Computed values

Formula; Case; Functional; Remark; Lowest-energy removal cost among the sites examined, any ligands taken off the surface [eV]
Cu(110) + 16.7 Cl/nm² (adsorbed on the bare surface); removal of one surface atom as CuCl2(g), cell area 0.72 nm²; r2SCAN+rVV10; "not checked against measurements; a rebuilt layer, which a real surface needn't reach; an upper bound"; 2.62